Mn₂PtNi₉ (P4/mmm)
functional: MACE-MPA-0 (machine-learned potential)
compression modulus: 194 GPa